Relaxed structures from a DFT study of the etch step (*Ge)SiBr3 → *GeBr + SiBr2(g) (SiBr2 leaving) on Ge(111), with one H on each top Ge atom

They can include metastable forms, forms that only their symmetry keeps from distorting, and reference structures, such as a clean host or a free molecule. Many lattices were held, and may come from another functional. Learned potentials proposed many of the starting structures, and made any amorphous part.

A slab (3 Br, 54 Ge, 17 H and 1 Si atoms), relaxed in r2SCAN+rVV10 with the first 27 atoms held:
75
Lattice="11.9997 0 0 -5.9999 10.3921 0 0 0 27.5" pbc="T T F"
H 0 0 6
H 4 0 6
H 8 0 6
H -2 3.464 6
H 2 3.464 6
H 6 3.464 6
H -4 6.928 6
H 0 6.928 6
H 4 6.928 6
Ge 0 0 7.541
Ge 4 0 7.541
Ge 8 0 7.541
Ge -2 3.464 7.541
Ge 2 3.464 7.541
Ge 6 3.464 7.541
Ge -4 6.928 7.541
Ge 0 6.928 7.541
Ge 4 6.928 7.541
Ge 0 2.309 8.358
Ge 4 2.309 8.358
Ge 8 2.309 8.358
Ge -2 5.773 8.358
Ge 2 5.773 8.358
Ge 6 5.773 8.358
Ge -4 9.237 8.358
Ge 0 9.237 8.358
Ge 4 9.237 8.358
Ge 0 2.31 10.787
Ge 3.998 2.318 10.794
Ge 7.999 2.312 10.787
Ge -2 5.774 10.788
Ge 2.006 5.776 10.803
Ge 5.995 5.777 10.805
Ge -4.005 9.234 10.795
Ge 0.009 9.235 10.796
Ge 4.001 9.232 10.802
Ge 2.001 1.153 11.597
Ge 5.998 1.156 11.594
Ge 10 1.155 11.596
Ge 0.002 4.619 11.6
Ge 4.002 4.622 11.648
Ge 8.001 4.619 11.601
Ge -1.997 8.085 11.594
Ge 2.009 8.079 11.645
Ge 5.997 8.08 11.648
Ge 2.003 1.154 14.032
Ge 5.999 1.154 14.027
Ge 10.001 1.162 14.031
Ge -0.001 4.618 14.036
Ge 8.009 4.619 14.037
Ge -1.992 8.089 14.028
Ge 4.004 4.605 14.11
Ge 1.997 8.09 14.107
Ge 6.013 8.092 14.11
Ge 0.001 0.029 14.842
Ge 4.004 0.001 14.823
Ge 8.002 0.029 14.837
Ge 1.98 3.449 14.844
Ge 6.03 3.448 14.84
Ge -1.994 3.464 14.827
Ge -3.968 6.919 14.836
Ge -0.015 6.918 14.839
Ge 4.007 6.926 14.903
H 0.006 0.1 16.386
H 7.995 0.102 16.381
H 1.922 3.401 16.387
H 6.092 3.401 16.384
H -1.985 3.455 16.376
H -3.897 6.887 16.379
H -0.078 6.896 16.384
H -1.989 10.386 16.373
Si 4.009 6.925 17.315
Br 3.996 4.868 18.151
Br 5.795 7.935 18.164
Br 2.235 7.965 18.154

A slab (3 Br, 54 Ge, 17 H and 1 Si atoms), relaxed in r2SCAN+rVV10 with the first 27 atoms held:
75
Lattice="11.9997 0 0 -5.9999 10.3921 0 0 0 27.5" pbc="T T F"
H 0 0 6
H 4 0 6
H 8 0 6
H -2 3.464 6
H 2 3.464 6
H 6 3.464 6
H -4 6.928 6
H 0 6.928 6
H 4 6.928 6
Ge 0 0 7.541
Ge 4 0 7.541
Ge 8 0 7.541
Ge -2 3.464 7.541
Ge 2 3.464 7.541
Ge 6 3.464 7.541
Ge -4 6.928 7.541
Ge 0 6.928 7.541
Ge 4 6.928 7.541
Ge 0 2.309 8.358
Ge 4 2.309 8.358
Ge 8 2.309 8.358
Ge -2 5.773 8.358
Ge 2 5.773 8.358
Ge 6 5.773 8.358
Ge -4 9.237 8.358
Ge 0 9.237 8.358
Ge 4 9.237 8.358
Ge 0.003 2.307 10.794
Ge 3.999 2.307 10.794
Ge 8.003 2.314 10.795
Ge -2 5.768 10.795
Ge 2.003 5.766 10.795
Ge 6.007 5.772 10.809
Ge -4 9.238 10.799
Ge -0.003 9.242 10.775
Ge 4.009 9.237 10.798
Ge 2.001 1.153 11.62
Ge 6.004 1.153 11.594
Ge 10.003 1.154 11.611
Ge 0.004 4.615 11.615
Ge 4.007 4.615 11.629
Ge 8.005 4.617 11.639
Ge -1.993 8.083 11.588
Ge 1.996 8.086 11.576
Ge 6.005 8.079 11.648
Ge 6.002 1.152 14.027
Ge -1.984 8.092 14.015
Ge 1.961 8.115 14.006
Ge 2.011 1.155 14.065
Ge 10.008 1.156 14.052
Ge 0.01 4.618 14.057
Ge 4.014 4.575 14.088
Ge 8.009 4.618 14.091
Ge 6.051 8.104 14.122
Ge 3.975 6.942 14.701
Ge 8.003 0.014 14.831
Ge -0.001 6.931 14.825
Ge -1.983 10.386 14.836
Ge 0.006 0.029 14.88
Ge 6.025 3.434 14.869
Ge -1.983 3.46 14.854
Ge 1.997 3.459 14.87
Ge -3.939 6.926 14.869
H 0.004 0.049 16.427
H 6.01 3.323 16.408
H -1.956 3.442 16.401
H 1.995 3.451 16.417
H -3.797 6.986 16.403
H 0.001 6.965 16.372
H -1.968 10.37 16.384
H 1.983 10.384 16.377
Br 3.554 7.09 17.096
Si 5.913 5.963 17.704
Br 6.658 7.736 18.94
Br 5.067 4.561 19.286

A slab (3 Br, 54 Ge, 17 H and 1 Si atoms), relaxed in r2SCAN+rVV10 with the first 27 atoms held:
75
Lattice="11.9997 0 0 -5.9999 10.3921 0 0 0 27.5" pbc="T T F"
H 0 0 6
H 4 0 6
H 8 0 6
H -2 3.464 6
H 2 3.464 6
H 6 3.464 6
H -4 6.928 6
H 0 6.928 6
H 4 6.928 6
Ge 0 0 7.541
Ge 4 0 7.541
Ge 8 0 7.541
Ge -2 3.464 7.541
Ge 2 3.464 7.541
Ge 6 3.464 7.541
Ge -4 6.928 7.541
Ge 0 6.928 7.541
Ge 4 6.928 7.541
Ge 0 2.309 8.358
Ge 4 2.309 8.358
Ge 8 2.309 8.358
Ge -2 5.773 8.358
Ge 2 5.773 8.358
Ge 6 5.773 8.358
Ge -4 9.237 8.358
Ge 0 9.237 8.358
Ge 4 9.237 8.358
Ge 0.003 2.309 10.796
Ge 4 2.313 10.8
Ge 8 2.309 10.796
Ge -2.001 5.774 10.793
Ge 1.999 5.772 10.796
Ge 6.001 5.772 10.798
Ge -3.993 9.244 10.795
Ge -0.011 9.243 10.789
Ge 4.001 9.243 10.794
Ge 2.002 1.157 11.625
Ge 6.001 1.155 11.614
Ge 10.003 1.158 11.617
Ge -0.001 4.618 11.612
Ge 4.001 4.623 11.631
Ge 8.003 4.618 11.613
Ge -1.999 8.08 11.616
Ge 1.995 8.087 11.588
Ge 6.005 8.085 11.603
Ge 1.965 8.102 14.028
Ge 6.002 1.142 14.052
Ge 2.001 1.153 14.07
Ge 10.002 1.156 14.061
Ge -0.001 4.616 14.054
Ge 4 4.573 14.094
Ge 8.004 4.618 14.055
Ge -1.996 8.082 14.058
Ge 6.038 8.102 14.052
Ge 3.997 6.938 14.713
Ge 0 0.007 14.864
Ge 8.006 0.002 14.852
Ge 6.026 3.442 14.85
Ge -1.998 3.464 14.853
Ge 1.979 3.455 14.878
Ge -3.986 6.921 14.858
Ge 0 6.919 14.852
Ge -1.996 10.389 14.852
H 6.059 3.414 16.392
H -1.995 3.465 16.402
H 1.962 3.459 16.422
H -3.978 6.935 16.405
H 0.025 6.93 16.399
H -1.986 10.376 16.4
H 2.004 10.369 16.398
H 6.003 10.379 16.411
Br 3.845 7.161 17.11
Si 5.627 5.397 18.386
Br 4.058 3.751 18.701
Br 5.431 6.57 20.321

A slab (3 Br, 54 Ge, 17 H and 1 Si atoms), relaxed in r2SCAN+rVV10 with the first 27 atoms held:
75
Lattice="11.9997 0 0 -5.9999 10.3921 0 0 0 27.5" pbc="T T F"
H 0 0 6
H 4 0 6
H 8 0 6
H -2 3.464 6
H 2 3.464 6
H 6 3.464 6
H -4 6.928 6
H 0 6.928 6
H 4 6.928 6
Ge 0 0 7.541
Ge 4 0 7.541
Ge 8 0 7.541
Ge -2 3.464 7.541
Ge 2 3.464 7.541
Ge 6 3.464 7.541
Ge -4 6.928 7.541
Ge 0 6.928 7.541
Ge 4 6.928 7.541
Ge 0 2.309 8.358
Ge 4 2.309 8.358
Ge 8 2.309 8.358
Ge -2 5.773 8.358
Ge 2 5.773 8.358
Ge 6 5.773 8.358
Ge -4 9.237 8.358
Ge 0 9.237 8.358
Ge 4 9.237 8.358
Ge 0.003 2.309 10.797
Ge 4 2.305 10.796
Ge 8.002 2.309 10.797
Ge -1.999 5.776 10.791
Ge 1.997 5.774 10.794
Ge 6.001 5.776 10.797
Ge -3.994 9.243 10.795
Ge -0.003 9.233 10.79
Ge 4 9.24 10.795
Ge 6.003 1.148 11.608
Ge 2.002 1.156 11.63
Ge 10.004 1.156 11.619
Ge -0.002 4.619 11.614
Ge 4 4.616 11.609
Ge 8.004 4.62 11.61
Ge -1.998 8.082 11.616
Ge 2 8.082 11.609
Ge 6.004 8.087 11.608
Ge 6.003 1.128 14.052
Ge 2 1.158 14.077
Ge 10.001 1.157 14.063
Ge -0.006 4.622 14.056
Ge 3.967 4.612 14.064
Ge 8.026 4.64 14.057
Ge -1.998 8.087 14.058
Ge 1.978 8.095 14.054
Ge 6.025 8.099 14.054
Ge 6.008 3.464 14.745
Ge 4.003 6.941 14.779
Ge 0 0.005 14.864
Ge 8.01 0.001 14.861
Ge -1.997 3.462 14.861
Ge 1.977 3.463 14.873
Ge -3.992 6.938 14.864
Ge -0.003 6.926 14.857
Ge -2.001 10.391 14.862
H 6.112 3.344 16.358
H -2.001 3.471 16.409
H 1.97 3.48 16.416
H -3.985 6.938 16.409
H 0.001 6.928 16.403
H -5.993 10.39 16.411
H -1.977 10.378 16.408
H 2.004 10.384 16.407
Br 4.011 6.908 17.12
Si 6.392 2.779 18.096
Br 4.161 2.844 18.564
Br 7.095 4.838 18.757

A slab (3 Br, 54 Ge, 17 H and 1 Si atoms), relaxed in r2SCAN+rVV10 with the first 27 atoms held:
75
Lattice="11.9997 0 0 -5.9999 10.3921 0 0 0 27.5" pbc="T T F"
H 0 0 6
H 4 0 6
H 8 0 6
H -2 3.464 6
H 2 3.464 6
H 6 3.464 6
H -4 6.928 6
H 0 6.928 6
H 4 6.928 6
Ge 0 0 7.541
Ge 4 0 7.541
Ge 8 0 7.541
Ge -2 3.464 7.541
Ge 2 3.464 7.541
Ge 6 3.464 7.541
Ge -4 6.928 7.541
Ge 0 6.928 7.541
Ge 4 6.928 7.541
Ge 0 2.309 8.358
Ge 4 2.309 8.358
Ge 8 2.309 8.358
Ge -2 5.773 8.358
Ge 2 5.773 8.358
Ge 6 5.773 8.358
Ge -4 9.237 8.358
Ge 0 9.237 8.358
Ge 4 9.237 8.358
Ge -0.003 2.31 10.787
Ge 3.996 2.318 10.794
Ge 7.997 2.311 10.788
Ge -2.004 5.775 10.787
Ge 2.002 5.779 10.803
Ge 5.992 5.777 10.804
Ge -4.012 9.233 10.795
Ge 0.001 9.237 10.795
Ge 3.997 9.231 10.803
Ge 1.999 1.153 11.596
Ge 5.996 1.157 11.597
Ge 9.999 1.153 11.598
Ge -0.003 4.62 11.597
Ge 3.997 4.624 11.645
Ge 7.998 4.619 11.602
Ge -2.003 8.085 11.596
Ge 2.001 8.082 11.647
Ge 5.992 8.079 11.65
Ge 2.003 1.157 14.031
Ge 5.998 1.159 14.03
Ge 10.002 1.163 14.034
Ge -0.006 4.62 14.033
Ge 8.004 4.621 14.038
Ge -1.992 8.091 14.028
Ge 3.998 4.609 14.106
Ge 1.993 8.094 14.111
Ge 6.015 8.092 14.114
Ge 0.004 0.03 14.843
Ge 4.004 0.004 14.823
Ge 8 0.033 14.839
Ge -1.999 3.466 14.827
Ge 1.975 3.452 14.838
Ge 6.023 3.455 14.842
Ge -3.965 6.92 14.841
Ge -0.018 6.918 14.842
Ge 4.004 6.928 14.898
H 0.02 0.105 16.388
H 7.99 0.112 16.382
H 1.913 3.405 16.381
H 6.079 3.41 16.386
H -1.997 3.463 16.376
H -3.885 6.89 16.383
H -0.086 6.886 16.385
H -1.99 10.388 16.373
Si 3.989 6.92 17.31
Br 5.805 7.893 18.136
Br 3.934 4.866 18.152
Br 2.246 7.991 18.172

A slab (3 Br, 54 Ge, 17 H and 1 Si atoms), relaxed in r2SCAN+rVV10 with the first 27 atoms held:
75
Lattice="11.9997 0 0 -5.9999 10.3921 0 0 0 27.5" pbc="T T F"
H 0 0 6
H 4 0 6
H 8 0 6
H -2 3.464 6
H 2 3.464 6
H 6 3.464 6
H -4 6.928 6
H 0 6.928 6
H 4 6.928 6
Ge 0 0 7.541
Ge 4 0 7.541
Ge 8 0 7.541
Ge -2 3.464 7.541
Ge 2 3.464 7.541
Ge 6 3.464 7.541
Ge -4 6.928 7.541
Ge 0 6.928 7.541
Ge 4 6.928 7.541
Ge 0 2.309 8.358
Ge 4 2.309 8.358
Ge 8 2.309 8.358
Ge -2 5.773 8.358
Ge 2 5.773 8.358
Ge 6 5.773 8.358
Ge -4 9.237 8.358
Ge 0 9.237 8.358
Ge 4 9.237 8.358
Ge 0.002 2.31 10.795
Ge 4 2.309 10.797
Ge 8.004 2.315 10.797
Ge -2.004 5.769 10.796
Ge 2.005 5.766 10.798
Ge 6.006 5.768 10.808
Ge -3.997 9.241 10.794
Ge -0.004 9.239 10.776
Ge 4.009 9.239 10.796
Ge 6.004 1.15 11.589
Ge 2.002 1.155 11.621
Ge 10.004 1.155 11.615
Ge 0.001 4.618 11.613
Ge 4.007 4.616 11.643
Ge 8.003 4.617 11.649
Ge -1.994 8.082 11.594
Ge 1.998 8.085 11.579
Ge 6.008 8.079 11.626
Ge 6.003 1.135 14.017
Ge -1.99 8.085 14.027
Ge 1.963 8.1 14.011
Ge 2.007 1.146 14.066
Ge 10.006 1.153 14.058
Ge 0.002 4.615 14.056
Ge 4.011 4.566 14.109
Ge 8.003 4.616 14.104
Ge 6.047 8.095 14.085
Ge 3.985 6.938 14.707
Ge 8.002 0 14.829
Ge -0.004 6.923 14.834
Ge -1.984 10.382 14.836
Ge 0.003 0.008 14.869
Ge 1.985 3.449 14.872
Ge 6.026 3.411 14.87
Ge -1.988 3.456 14.862
Ge -3.957 6.93 14.871
H 0.009 0.007 16.416
H 6.01 3.267 16.405
H -1.959 3.44 16.41
H 1.972 3.443 16.419
H -3.865 7.012 16.409
H 0.005 6.952 16.38
H -1.961 10.379 16.384
H 1.976 10.373 16.376
Br 3.678 7.175 17.102
Si 5.908 5.767 17.749
Br 4.819 4.276 19.089
Br 6.691 7.302 19.241

A slab (3 Br, 54 Ge, 17 H and 1 Si atoms), relaxed in r2SCAN+rVV10 with the first 27 atoms held:
75
Lattice="11.9997 0 0 -5.9999 10.3921 0 0 0 27.5" pbc="T T F"
H 0 0 6
H 4 0 6
H 8 0 6
H -2 3.464 6
H 2 3.464 6
H 6 3.464 6
H -4 6.928 6
H 0 6.928 6
H 4 6.928 6
Ge 0 0 7.541
Ge 4 0 7.541
Ge 8 0 7.541
Ge -2 3.464 7.541
Ge 2 3.464 7.541
Ge 6 3.464 7.541
Ge -4 6.928 7.541
Ge 0 6.928 7.541
Ge 4 6.928 7.541
Ge 0 2.309 8.358
Ge 4 2.309 8.358
Ge 8 2.309 8.358
Ge -2 5.773 8.358
Ge 2 5.773 8.358
Ge 6 5.773 8.358
Ge -4 9.237 8.358
Ge 0 9.237 8.358
Ge 4 9.237 8.358
Ge 0 2.305 10.795
Ge 3.997 2.299 10.794
Ge 7.998 2.31 10.795
Ge -2.003 5.77 10.796
Ge 1.994 5.768 10.794
Ge 6 5.771 10.8
Ge -4.005 9.234 10.798
Ge -0.009 9.243 10.786
Ge 4.001 9.237 10.797
Ge 1.997 1.15 11.623
Ge 6.001 1.154 11.616
Ge 9.999 1.154 11.613
Ge -0.003 4.613 11.616
Ge 3.998 4.61 11.604
Ge 7.999 4.615 11.623
Ge -2 8.081 11.604
Ge 1.993 8.083 11.59
Ge 5.996 8.077 11.634
Ge -1.99 8.086 14.04
Ge 1.965 8.099 14.028
Ge 2 1.149 14.067
Ge 6 1.147 14.058
Ge 10 1.152 14.055
Ge -0.003 4.613 14.06
Ge 3.999 4.569 14.052
Ge 8 4.615 14.069
Ge 6.038 8.098 14.097
Ge 3.985 6.918 14.711
Ge 8.005 0 14.85
Ge -0.004 6.92 14.844
Ge -1.998 10.385 14.849
Ge -0.004 0.014 14.875
Ge 6.009 3.45 14.862
Ge 1.989 3.455 14.863
Ge 9.999 3.457 14.856
Ge -3.964 6.918 14.854
H -0.006 0.029 16.419
H 5.989 3.423 16.408
H 2.005 3.457 16.41
H 10.005 3.452 16.405
H -3.893 6.935 16.394
H 0.009 6.939 16.391
H -1.984 10.376 16.396
H 2.009 10.366 16.397
Br 3.7 6.915 17.108
Si 6.125 6.18 18.301
Br 6.744 8.342 18.741
Br 5.058 5.617 20.227

A slab (3 Br, 54 Ge, 17 H and 1 Si atoms), relaxed in r2SCAN+rVV10 with the first 27 atoms held:
75
Lattice="11.9997 0 0 -5.9999 10.3921 0 0 0 27.5" pbc="T T F"
H 0 0 6
H 4 0 6
H 8 0 6
H -2 3.464 6
H 2 3.464 6
H 6 3.464 6
H -4 6.928 6
H 0 6.928 6
H 4 6.928 6
Ge 0 0 7.541
Ge 4 0 7.541
Ge 8 0 7.541
Ge -2 3.464 7.541
Ge 2 3.464 7.541
Ge 6 3.464 7.541
Ge -4 6.928 7.541
Ge 0 6.928 7.541
Ge 4 6.928 7.541
Ge 0 2.309 8.358
Ge 4 2.309 8.358
Ge 8 2.309 8.358
Ge -2 5.773 8.358
Ge 2 5.773 8.358
Ge 6 5.773 8.358
Ge -4 9.237 8.358
Ge 0 9.237 8.358
Ge 4 9.237 8.358
Ge 0 2.306 10.797
Ge 3.998 2.3 10.795
Ge 7.997 2.306 10.792
Ge -2.001 5.769 10.797
Ge 1.996 5.771 10.795
Ge 5.999 5.77 10.797
Ge -3.997 9.239 10.796
Ge 0.002 9.24 10.79
Ge 3.997 9.239 10.793
Ge 1.999 1.152 11.628
Ge 6.001 1.152 11.617
Ge 9.998 1.155 11.614
Ge 0 4.614 11.618
Ge 3.998 4.612 11.606
Ge 8 4.612 11.616
Ge -1.993 8.082 11.605
Ge 2.001 8.081 11.609
Ge 6 8.082 11.607
Ge -1.973 8.092 14.046
Ge 5.997 1.149 14.059
Ge 1.996 1.151 14.074
Ge 9.995 1.156 14.056
Ge -0.002 4.613 14.062
Ge 3.998 4.586 14.05
Ge 7.995 4.582 14.067
Ge 1.979 8.093 14.055
Ge 5.989 8.11 14.062
Ge -3.994 6.922 14.741
Ge 3.99 6.913 14.779
Ge -0.01 0.016 14.872
Ge 4.001 0 14.857
Ge 8 0.003 14.858
Ge 5.992 3.45 14.866
Ge -1.995 3.458 14.864
Ge 1.995 3.46 14.863
Ge 0.004 6.916 14.86
H 8.001 0 16.404
H 11.976 0.014 16.415
H 5.985 3.44 16.41
H 2.006 3.457 16.41
H 10.002 3.453 16.412
H -3.838 6.917 16.353
H 0.006 6.927 16.405
H -1.981 10.375 16.404
Br 4.022 6.907 17.119
Si -3.211 6.947 18.092
Br -4.493 8.759 18.606
Br 7.457 5.203 18.692
